Relaxed structures from a DFT study of Zn on Al's site near the interface of amorphous Al2O3 on amorphous In3GaZn2O8

They can include metastable forms and reference structures, such as a clean host or a free molecule. Learned potentials proposed many of the starting structures, and made any amorphous part.

A periodic cell (Al51Ga10In30O158Zn21, charge -1), relaxed in HSE06:
270
Lattice="11 0 0 0 11 0 0 0 26.1985" pbc="T T T"
O 0.303 10.086 0.231
In 8.283 3.557 0.349
O 7.525 9.473 0.271
O 5.511 7.187 0.617
In 2.558 3.709 0.668
Zn 3.596 0.328 0.761
Zn 6.941 0.259 0.779
O 9.295 5.174 1.045
O 5.995 3.201 1.133
Ga 5.741 5.3 1.056
In 3.43 7.423 1.086
In 9.383 9.101 1.085
O 1.298 7.793 1.177
O 3.885 5.192 1.447
In 0.145 6.031 1.457
O 9.144 2.267 1.706
Zn 0.025 2.404 1.667
O 3.281 9.674 1.751
O 3.315 2.006 1.937
Zn 1.337 9.727 1.969
O 5.888 0.137 2.43
O 1.054 3.917 2.357
O 9.462 7.504 2.424
O 0.873 0.761 2.627
O 8.873 10.495 2.609
Zn 8.486 5.728 2.713
In 5.371 2.135 2.765
O 6.549 5.679 2.762
O 3.901 7.258 3.151
Zn 4.102 5.151 3.423
Ga 10.334 0.072 3.547
Ga 2.359 1.525 3.493
Zn 8.865 2.719 3.533
O 0.571 6.495 3.64
In 4.264 9.427 3.569
O 0.253 9.426 3.679
O 7.16 1.964 3.969
O 9.431 4.497 4.046
Ga 10.207 7.74 4.127
In 7.262 10.698 4.144
O 4.729 3.493 4.202
O 6.136 8.929 4.208
O 3.53 0.32 4.308
In 0.643 4.415 4.342
Zn 2.321 7.09 4.306
O 10.028 1.49 4.627
In 6.433 6.898 4.577
O 1.792 2.549 4.924
O 2.669 5.26 4.864
O 8.541 7.143 5.023
O 2.952 8.678 5.253
Zn 1.199 9.472 5.408
In 6.315 2.882 5.627
O 8.828 10.171 5.603
O 6.852 4.99 5.692
O 10.838 8.092 5.924
Zn 4.345 0.491 6.046
O 6.366 0.485 6.008
In 8.954 4.99 6.064
In 3.133 3.848 6.211
O 0.1 4.84 6.315
O 5.198 6.952 6.288
In 9.142 1.053 6.487
Zn 1.175 1.568 6.549
O 4.532 2.372 6.633
O 8.116 2.951 6.773
In 8.876 8.404 6.837
O 1.198 10.638 6.897
Zn 0.373 6.563 7.077
In 3.897 8.247 7.13
Zn 5.861 5.468 7.322
O 10.607 1.985 7.523
O 4.33 10.278 7.616
O 9.342 6.415 7.657
O 2.13 2.822 7.769
O 1.786 7.747 7.888
O 7.194 8.746 7.998
In 6.447 10.755 8.012
O 4.177 4.703 8.09
Ga 0.936 9.453 8.241
O 8.363 0.557 8.41
In 4.009 2.528 8.713
O 10.187 9.15 8.819
O 5.96 1.71 8.947
In 7.782 2.771 8.865
O 6.824 4.815 8.936
In 0.371 2.999 9.112
O 4.381 8.015 9.231
Zn 8.635 5.587 9.261
O 9.442 3.834 9.724
Zn 2.261 7.502 9.83
In 6.556 8.144 9.886
O 1.833 9.634 9.854
In 3.967 10.087 9.856
O 3.287 1.045 9.983
In 4.806 5.21 10.05
In 9.282 0.086 10.186
O 6.074 10.169 10.191
O 10.889 1.308 10.364
O 1.787 3.77 10.408
O 8.492 7.192 10.423
Ga 10.136 8.059 10.36
Zn 1.542 0.438 10.675
O 4.595 3.263 10.723
O 0.508 6.916 10.655
Zn 5.956 1.646 10.938
O 7.975 1.676 10.898
O 3.191 6.314 11.059
O 5.991 6.508 11.146
O 9.821 9.52 11.534
Ga 2.964 2.821 11.579
In 9.22 2.966 11.891
In 1.393 5.333 11.866
O 3.717 9.534 12.016
Zn 7.846 6.409 12.166
O 2.104 1.351 12.318
In 4.468 7.482 12.293
O 10.835 3.998 12.462
O 7.951 4.546 12.626
O 5.344 1.224 12.699
O 6.211 8.55 12.727
Zn 5.507 10.336 12.799
O 2.887 4.14 12.857
O 10.03 1.417 13.323
Ga 9.902 8.979 13.315
O 8.675 7.594 13.517
Ga 0.85 1.459 13.619
O 0.605 8.393 13.739
In 2.451 9.447 13.655
O 0.864 5.686 14.014
O 3.393 7.529 14.003
Ga 5.904 2.034 14.221
O 5.675 3.878 14.25
Al 10.956 4.222 14.19
Al 7.511 4.212 14.3
Zn 3.841 4.462 14.396
O 7.709 2.415 14.467
In 7.11 8.527 14.603
O 1.344 10.957 14.562
O 6.35 10.476 14.688
O 0.944 2.889 14.763
O 9.411 9.945 14.833
Al 0.727 7.104 14.953
O 9.438 4.491 15.066
In 9.151 1.094 15.226
O 7.267 5.699 15.362
O 3.061 9.388 15.712
O 5.25 1.582 15.943
O 4.038 5.781 15.904
O 10.187 7.269 15.863
Al 3.627 7.64 15.852
O 5.611 7.687 15.94
Al 8.954 5.982 15.96
O 1.909 6.899 16.206
Al 6.151 0.076 16.311
O 3.011 3.545 16.289
Al 9.754 8.975 16.315
Al 1.825 10.532 16.266
Al 5.752 5.864 16.398
Al 1.226 2.659 16.541
O 8.064 8.483 16.622
O 10.383 2.083 16.695
Al 2.358 5.212 16.691
O 7.834 0.42 16.794
O 2.063 1.15 16.867
O 0.282 9.733 16.928
Al 4.533 2.88 16.967
O 0.636 4.355 17.003
O 5.725 4.194 17.222
Al 9.774 3.616 17.373
O 5.488 9.854 17.389
O 8.878 5.193 17.541
Al 6.52 8.283 17.492
O 8.036 2.916 17.813
O 3.837 7.77 17.853
O 6.598 6.426 17.957
Al 7.252 4.48 18.112
O 2.582 10.272 18.201
Al 7.906 1.264 18.344
Al 4.076 9.42 18.34
O 2.528 5.34 18.434
O 4.188 2.053 18.459
Al 2.525 1.15 18.709
O 1.413 2.612 18.736
Al 0.825 9.653 18.671
Al 2.692 6.992 18.95
O 6.452 0.648 19.145
Al 1.098 4.412 19.089
O 10.198 3.538 19.161
O 1.31 8.033 19.154
O 6.784 8.563 19.241
O 10.142 9.144 19.268
O 9.322 0.926 19.352
O 0.029 5.796 19.449
O 0.787 0.257 19.527
Al 10.876 1.895 19.51
Al 7.18 6.831 19.693
O 7.468 4.79 19.857
Al 9.408 5.087 19.927
Al 10.638 7.483 19.903
Al 5.056 1.585 19.974
O 8.899 6.857 19.983
O 4.501 9.401 20.125
Al 6.348 10.027 20.283
Al 9.459 10.403 20.259
O 3.32 0.919 20.395
O 3.424 6.818 20.538
O 1.87 4.334 20.845
O 5.907 6.428 20.881
O 5.88 2.876 20.974
O 7.945 10.254 21.044
O 0.448 1.962 21.231
Al 6.098 4.672 21.345
Al 4.803 7.809 21.298
O 5.539 0.406 21.358
Al 0.938 0.249 21.451
O 2.041 9.863 21.52
Al 3.763 10.515 21.471
O 9.763 4.699 21.599
Al 2.913 5.541 21.639
O 0.095 7.498 21.616
O 10.387 10.476 21.726
O 6.149 8.834 21.937
Al 1.352 3.164 22.072
O 4.323 4.615 22.228
Al 6.487 1.701 22.316
Al 1.651 8.215 22.381
Al 0.058 5.811 22.508
O 3.602 8.337 22.573
Al 7.522 9.635 22.642
O 8.142 2.308 22.658
O 7.136 4.887 22.844
O 1.857 6.395 22.757
O 2.719 2.459 23.021
Al 8.804 4.171 22.986
O 0.618 4.191 23.214
O 3.945 10.962 23.264
O 0.981 0.466 23.391
Al 10.435 10.092 23.434
O 6.946 0.102 23.531
Al 4.109 3.427 23.532
O 8.949 8.991 23.47
O 5.555 2.413 23.687
O 9.717 5.967 23.707
Al 2.604 0.885 23.859
O 0.707 8.867 23.861
O 4.963 6.476 24.078
Al 6.512 5.806 24.244
Al 4.079 7.93 24.208
Al 8.579 1.637 24.263
Al 5.359 10.822 24.33
Al 9.191 7.454 24.394
O 9.832 0.406 24.582
O 9.241 3.372 24.581
O 7.495 7.185 24.822
O 5.313 9.126 24.821
Zn 0.116 4.001 25.03
O 3.999 3.385 25.314
O 2.756 8.048 25.348
Al 0.522 0.637 25.424
O 2.341 0.518 25.516
O 7.433 1.798 25.638
Al 5.665 2.572 25.592
O 6.596 4.688 25.613
Al 0.966 8.438 25.628
O 5.162 0.765 25.825
O 10.211 7.809 25.781
Al 6.477 8.242 25.827
O 0.58 2.307 26.013
O 1.232 5.132 26.113

A periodic cell (Al51Ga10In30O158Zn21, net moment 1 μB), relaxed in HSE06:
270
Lattice="11 0 0 0 11 0 0 0 26.1985" pbc="T T T"
O 0.419 10.086 0.173
In 8.304 3.532 0.313
O 7.514 9.453 0.269
O 5.527 7.17 0.605
In 2.619 3.766 0.686
Zn 6.907 0.228 0.785
Zn 3.578 0.383 0.799
O 9.32 5.169 0.982
O 5.999 3.2 1.136
Ga 5.767 5.293 1.056
In 3.455 7.448 1.081
In 9.343 9.071 1.143
O 1.315 7.769 1.168
O 3.912 5.218 1.46
In 0.169 6.013 1.509
O 9.213 2.276 1.665
Zn 0.09 2.357 1.699
O 3.288 9.703 1.726
O 3.322 2.043 1.952
Zn 1.343 9.72 1.964
O 1.077 3.906 2.341
O 5.885 0.137 2.436
O 9.48 7.458 2.444
O 0.898 0.75 2.646
O 8.894 10.503 2.602
Zn 8.505 5.684 2.687
In 5.391 2.139 2.78
O 6.574 5.678 2.752
O 3.915 7.286 3.137
Zn 4.152 5.174 3.442
Ga 2.383 1.53 3.515
Zn 8.896 2.708 3.51
Ga 10.347 0.043 3.588
O 0.603 6.48 3.645
In 4.287 9.438 3.559
O 0.268 9.403 3.666
O 7.192 1.963 3.956
O 9.461 4.489 4.024
Ga 10.228 7.711 4.149
O 4.771 3.507 4.199
O 6.166 8.929 4.182
In 7.277 10.704 4.163
O 3.571 0.334 4.3
In 0.677 4.4 4.35
Zn 2.353 7.092 4.319
O 10.05 1.498 4.615
In 6.478 6.907 4.587
O 1.814 2.558 4.932
O 2.7 5.258 4.856
O 8.57 7.148 5.041
O 2.978 8.691 5.244
Zn 1.22 9.463 5.41
In 6.34 2.888 5.625
O 8.879 10.182 5.579
O 6.884 4.999 5.686
O 10.869 8.085 5.924
O 6.392 0.491 6.006
Zn 4.367 0.502 6.054
In 8.982 4.985 6.064
In 3.152 3.876 6.243
O 0.124 4.848 6.305
O 5.205 6.947 6.268
In 9.172 1.061 6.491
Zn 1.205 1.573 6.567
O 4.552 2.385 6.627
O 8.134 2.954 6.767
In 8.915 8.414 6.858
O 1.193 10.642 6.887
Zn 0.393 6.561 7.097
In 3.921 8.251 7.13
Zn 5.883 5.476 7.317
O 10.626 2.027 7.504
O 4.348 10.283 7.609
O 9.371 6.409 7.659
O 2.152 2.825 7.778
O 1.811 7.75 7.88
O 7.208 8.747 7.982
In 6.466 10.758 8.019
O 4.192 4.714 8.082
Ga 0.952 9.454 8.237
O 8.386 0.558 8.407
In 4.027 2.525 8.716
O 10.201 9.13 8.794
O 5.975 1.712 8.945
In 7.791 2.777 8.863
O 6.835 4.821 8.929
In 0.377 2.999 9.125
O 4.402 8.017 9.224
Zn 8.649 5.588 9.262
O 9.446 3.833 9.728
Zn 2.268 7.506 9.829
O 1.848 9.633 9.847
In 6.57 8.143 9.877
In 3.982 10.086 9.858
O 3.304 1.042 9.986
In 4.812 5.219 10.049
In 9.277 0.098 10.205
O 6.092 10.169 10.181
O 10.904 1.294 10.345
O 1.794 3.777 10.406
O 8.499 7.194 10.418
Ga 10.143 8.059 10.351
O 0.515 6.918 10.647
Zn 1.557 0.433 10.675
O 4.599 3.27 10.719
Zn 5.958 1.656 10.943
O 7.974 1.683 10.898
O 3.198 6.32 11.057
O 5.997 6.516 11.144
O 9.825 9.521 11.524
Ga 2.967 2.827 11.579
In 9.205 2.981 11.897
In 1.395 5.34 11.864
O 3.714 9.541 12.016
Zn 7.843 6.415 12.164
O 2.099 1.36 12.316
In 4.469 7.489 12.293
O 10.831 4.005 12.452
O 7.939 4.552 12.628
O 5.338 1.233 12.7
O 6.206 8.559 12.726
Zn 5.497 10.345 12.808
O 2.882 4.146 12.856
O 10.015 1.425 13.319
Ga 9.894 8.984 13.31
O 8.668 7.6 13.514
Ga 0.837 1.469 13.61
O 0.595 8.399 13.743
In 2.441 9.453 13.653
O 0.859 5.689 14.017
O 3.388 7.538 14.002
Ga 5.89 2.047 14.223
Al 10.941 4.231 14.179
O 5.667 3.89 14.255
Al 7.506 4.219 14.304
Zn 3.838 4.481 14.387
O 7.696 2.421 14.475
In 7.101 8.527 14.601
O 1.329 10.965 14.555
O 6.338 10.477 14.688
O 0.92 2.897 14.764
O 9.395 9.951 14.829
Al 0.713 7.108 14.954
O 9.425 4.501 15.056
In 9.134 1.097 15.225
O 7.258 5.7 15.375
O 3.04 9.394 15.718
Al 3.614 7.646 15.849
O 5.231 1.586 15.944
O 4.025 5.782 15.904
O 10.174 7.269 15.869
O 5.598 7.69 15.944
Al 8.946 5.977 15.968
O 1.896 6.899 16.209
Al 6.133 0.08 16.304
O 2.987 3.542 16.297
Al 9.735 8.977 16.309
Al 1.798 10.537 16.258
Al 5.739 5.865 16.4
Al 1.201 2.659 16.534
O 8.048 8.49 16.624
O 10.361 2.083 16.702
Al 2.352 5.213 16.686
O 7.81 0.424 16.804
O 2.031 1.15 16.876
O 0.259 9.738 16.931
Al 4.511 2.878 16.97
O 0.618 4.345 17.043
O 5.702 4.195 17.234
Al 9.751 3.603 17.402
O 5.473 9.865 17.394
Al 6.503 8.29 17.488
O 8.866 5.184 17.551
O 8.013 2.911 17.833
O 3.823 7.78 17.847
O 6.587 6.426 17.964
Al 7.233 4.479 18.116
O 2.556 10.274 18.216
Al 4.056 9.43 18.334
Al 7.881 1.259 18.356
O 2.517 5.345 18.43
O 4.162 2.039 18.461
Al 2.499 1.144 18.713
Al 0.8 9.651 18.669
O 1.388 2.599 18.767
Al 2.674 7 18.931
Al 1.089 4.408 19.071
O 1.284 8.026 19.149
O 6.431 0.643 19.18
O 10.166 3.529 19.197
O 6.773 8.569 19.242
O 10.121 9.139 19.278
O 9.298 0.927 19.369
Al 10.857 1.889 19.532
O 0.018 5.778 19.498
O 0.756 0.245 19.552
Al 7.169 6.841 19.686
O 7.446 4.776 19.869
Al 10.622 7.478 19.902
Al 5.015 1.572 19.975
Al 9.388 5.081 19.951
O 8.884 6.849 19.987
O 4.484 9.408 20.124
Al 6.33 10.028 20.281
Al 9.442 10.401 20.264
O 3.291 0.908 20.416
O 3.42 6.832 20.515
O 1.888 4.327 20.816
O 5.905 6.436 20.881
O 5.846 2.865 20.97
O 7.928 10.256 21.058
O 0.434 1.95 21.267
Al 6.082 4.676 21.315
Al 4.791 7.817 21.27
O 5.496 0.389 21.394
Al 0.927 0.239 21.457
O 2.02 9.856 21.543
Al 3.739 10.498 21.502
Al 2.917 5.543 21.602
O 0.078 7.502 21.618
O 9.696 4.724 21.657
O 10.374 10.473 21.738
O 6.125 8.835 21.935
Al 1.371 3.172 22.044
O 4.335 4.638 22.206
Al 6.423 1.692 22.292
Al 1.648 8.206 22.373
Al 0.072 5.818 22.49
O 8.11 2.215 22.61
O 3.607 8.354 22.563
Al 7.494 9.614 22.639
O 1.877 6.402 22.727
O 7.13 4.828 22.831
Al 8.712 3.945 22.885
O 2.748 2.5 22.989
O 0.65 4.201 23.177
O 3.898 10.972 23.333
O 8.908 8.919 23.443
Al 10.376 9.981 23.402
O 1.01 0.445 23.458
Al 4.126 3.472 23.523
O 6.957 0.092 23.567
O 5.553 2.42 23.688
Al 2.61 0.994 23.884
O 9.948 6.014 23.868
O 0.686 8.831 23.859
O 4.981 6.463 24.079
Al 8.493 1.507 24.238
Al 6.524 5.77 24.229
Al 4.088 7.917 24.19
Al 5.348 10.813 24.347
Al 9.212 7.447 24.444
O 9.778 0.306 24.538
O 9.23 3.302 24.518
O 7.518 7.132 24.827
O 5.329 9.11 24.804
Zn 10.933 4.402 24.921
Al 0.46 0.538 25.293
O 4.012 3.425 25.305
O 2.77 8.062 25.336
O 2.272 0.905 25.6
O 7.419 1.767 25.649
Al 5.664 2.59 25.595
O 6.603 4.646 25.595
Al 0.971 8.429 25.635
O 5.123 0.772 25.826
O 10.187 7.882 25.831
Al 6.488 8.213 25.805
O 0.477 2.205 25.955
O 1.215 5.095 26.128

A periodic cell (Al51Ga10In30O158Zn21, charge +1), relaxed in HSE06:
270
Lattice="11 0 0 0 11 0 0 0 26.1985" pbc="T T T"
In 8.022 3.487 0.185
O 7.593 9.461 0.21
O 0.299 10.027 0.209
Zn 3.47 0.342 0.723
In 2.75 3.829 0.706
O 5.545 7.469 0.731
Zn 6.853 0.132 0.754
O 6.021 2.998 0.957
Ga 5.833 5.679 1.142
In 3.442 7.574 1.116
In 9.415 9.044 1.062
O 1.298 7.766 1.169
O 9.381 4.668 1.486
O 4.017 5.303 1.458
In 0.298 5.965 1.583
Zn 0.28 2.411 1.696
O 9.365 3.218 1.81
O 3.243 9.727 1.776
O 3.313 2.038 1.912
Zn 1.304 9.737 1.959
O 9.613 7.327 2.321
O 5.899 0.09 2.442
O 1.179 3.981 2.427
O 8.936 10.552 2.525
O 0.893 0.787 2.686
In 5.414 2.104 2.7
O 6.627 5.777 2.827
Zn 8.538 5.781 3.06
O 3.95 7.324 3.163
Ga 2.415 1.566 3.534
Zn 4.199 5.18 3.461
Ga 10.334 0.028 3.624
In 4.309 9.49 3.577
Zn 8.932 2.809 3.745
O 0.683 6.5 3.702
O 0.267 9.402 3.667
O 7.249 1.983 3.87
O 4.876 3.501 4.079
Ga 10.293 7.729 4.116
In 7.302 10.732 4.156
O 3.62 0.392 4.301
O 9.561 4.541 4.251
O 6.156 8.991 4.293
In 0.767 4.44 4.445
Zn 2.435 7.11 4.386
O 10.074 1.518 4.614
In 6.465 6.974 4.685
O 2.8 5.27 4.897
O 8.592 7.248 4.89
O 1.849 2.584 4.962
O 2.989 8.752 5.262
Zn 1.221 9.472 5.443
O 8.941 10.217 5.521
In 6.341 2.927 5.569
O 6.966 5.04 5.719
O 10.881 8.08 5.923
O 6.439 0.569 5.991
Zn 4.405 0.581 6.059
In 9.075 4.841 6.275
O 5.158 6.916 6.3
In 3.075 3.97 6.41
O 0.311 4.857 6.44
In 9.223 1.047 6.53
Zn 1.211 1.598 6.58
O 4.556 2.482 6.603
O 8.12 2.929 6.763
In 8.952 8.417 6.824
O 1.079 10.68 6.895
Zn 0.439 6.61 7.142
In 3.941 8.299 7.144
Zn 5.896 5.457 7.337
O 10.613 2.219 7.411
O 4.38 10.332 7.59
O 9.38 6.398 7.655
O 2.176 2.757 7.851
O 1.844 7.806 7.883
O 7.222 8.739 7.902
In 6.5 10.765 8
O 4.185 4.733 8.128
Ga 0.95 9.49 8.268
O 8.428 0.557 8.422
In 4.073 2.497 8.728
O 10.207 9.091 8.771
O 6.003 1.7 8.947
In 7.797 2.776 8.885
O 6.852 4.808 8.93
In 0.374 3.005 9.147
O 4.439 8.042 9.213
Zn 8.652 5.591 9.302
O 9.443 3.835 9.737
Zn 2.261 7.531 9.845
In 6.592 8.134 9.829
O 1.875 9.633 9.856
In 4.031 10.078 9.882
O 3.366 1.018 10.003
In 4.79 5.222 10.086
O 6.16 10.159 10.141
O 10.949 1.224 10.221
In 9.261 0.115 10.269
O 1.78 3.803 10.424
O 8.497 7.205 10.409
Ga 10.143 8.065 10.352
O 0.508 6.916 10.637
Zn 1.604 0.436 10.674
O 4.601 3.265 10.723
O 7.974 1.703 10.913
Zn 5.949 1.639 10.953
O 3.193 6.345 11.056
O 6.002 6.525 11.123
O 9.826 9.52 11.528
Ga 2.961 2.86 11.591
In 1.375 5.357 11.887
In 9.153 3.003 11.973
O 3.738 9.537 12.018
Zn 7.82 6.454 12.178
O 2.093 1.389 12.299
In 4.486 7.484 12.303
O 10.803 4.012 12.478
O 5.343 1.218 12.703
O 7.918 4.591 12.655
O 6.222 8.545 12.737
O 2.896 4.186 12.849
Zn 5.495 10.33 12.854
O 10.01 1.39 13.281
Ga 9.897 8.985 13.322
O 8.676 7.601 13.519
Ga 0.831 1.46 13.598
In 2.441 9.43 13.642
O 0.594 8.386 13.734
O 0.849 5.689 14.027
O 3.382 7.521 13.993
Ga 5.896 2.04 14.222
Al 10.935 4.232 14.212
O 5.658 3.88 14.267
Al 7.48 4.229 14.324
O 7.712 2.425 14.424
Zn 3.824 4.467 14.409
O 1.334 10.952 14.524
In 7.109 8.52 14.617
O 0.916 2.882 14.748
O 6.335 10.467 14.694
O 9.386 9.944 14.837
Al 0.704 7.11 14.964
O 9.424 4.484 15.12
In 9.134 1.086 15.212
O 7.252 5.704 15.388
O 3.051 9.387 15.698
Al 3.609 7.637 15.845
O 5.237 1.583 15.936
O 4.014 5.782 15.906
O 10.167 7.271 15.876
O 5.591 7.685 15.942
Al 8.932 5.992 15.999
O 1.891 6.903 16.211
Al 1.808 10.531 16.233
Al 6.126 0.074 16.31
O 2.986 3.543 16.269
Al 9.73 8.976 16.326
Al 5.724 5.865 16.408
Al 1.201 2.653 16.525
O 8.043 8.471 16.632
O 10.357 2.074 16.679
Al 2.334 5.208 16.68
O 7.808 0.419 16.782
O 2.045 1.146 16.836
O 0.272 9.731 16.896
Al 4.507 2.88 16.951
O 0.61 4.351 16.986
O 5.691 4.194 17.226
Al 9.741 3.617 17.337
O 5.469 9.854 17.394
Al 6.492 8.276 17.492
O 8.854 5.201 17.582
O 8.004 2.922 17.79
O 3.815 7.759 17.845
O 6.566 6.419 17.97
Al 7.215 4.478 18.117
O 2.558 10.269 18.18
Al 7.876 1.272 18.324
Al 4.044 9.412 18.315
O 4.154 2.049 18.44
O 2.498 5.321 18.426
Al 0.802 9.634 18.63
Al 2.494 1.143 18.671
O 1.382 2.599 18.711
Al 2.655 6.979 18.924
O 6.421 0.663 19.141
O 10.172 3.526 19.137
Al 1.056 4.398 19.059
O 1.282 8.025 19.147
O 6.744 8.554 19.244
O 10.104 9.118 19.205
O 9.292 0.917 19.322
O -0.001 5.786 19.432
O 0.757 0.236 19.487
Al 10.844 1.881 19.476
Al 7.149 6.827 19.697
Al 5.013 1.593 19.95
O 7.42 4.776 19.871
Al 9.376 5.077 19.89
Al 10.608 7.469 19.883
O 8.866 6.847 19.988
O 4.459 9.398 20.11
Al 9.426 10.38 20.197
Al 6.311 10.033 20.252
O 3.267 0.927 20.377
O 3.387 6.799 20.515
O 1.819 4.315 20.844
O 5.886 6.429 20.909
O 5.828 2.874 20.981
O 7.915 10.249 21.003
O 0.42 1.923 21.205
O 5.489 0.402 21.344
Al 6.074 4.671 21.344
Al 4.761 7.81 21.255
Al 0.922 0.209 21.377
Al 3.719 10.529 21.421
O 2.03 9.821 21.506
O 9.713 4.679 21.573
Al 2.878 5.519 21.613
O 0.074 7.457 21.602
O 10.38 10.425 21.649
O 6.095 8.845 21.924
Al 1.302 3.133 22.05
O 4.301 4.625 22.236
Al 6.461 1.683 22.266
Al 1.635 8.153 22.354
Al 0.015 5.756 22.485
O 8.11 2.275 22.626
O 3.571 8.216 22.581
Al 7.514 9.593 22.583
O 1.808 6.32 22.762
O 7.072 4.842 22.909
O 2.683 2.456 23.012
Al 8.77 4.155 22.973
O 0.513 4.102 23.222
O 3.863 10.928 23.232
Al 10.432 10.028 23.343
O 0.932 0.413 23.369
O 8.954 8.94 23.368
O 6.936 0.062 23.493
Al 4.093 3.408 23.5
O 5.522 2.341 23.683
O 9.666 5.911 23.696
Al 2.538 0.878 23.83
O 0.689 8.81 23.838
Al 8.517 1.508 24.192
Al 4.041 7.845 24.212
Al 5.314 10.734 24.209
Al 6.507 5.829 24.282
O 4.9 6.369 24.303
Al 9.187 7.442 24.317
O 9.767 0.287 24.496
O 9.112 3.339 24.589
O 7.467 7.263 24.706
O 5.287 9.069 24.73
Zn 0.083 3.831 25.032
O 4.007 3.329 25.295
Al 0.404 0.567 25.365
O 2.738 8.054 25.361
O 2.229 0.68 25.514
Al 5.53 2.309 25.547
O 7.428 1.615 25.622
Al 0.935 8.383 25.599
O 10.186 7.739 25.745
Al 6.495 8.304 25.743
O 5.078 0.585 25.77
O 6.776 5.044 25.865
O 0.12 2.142 26.055
O 1.179 4.973 26.16
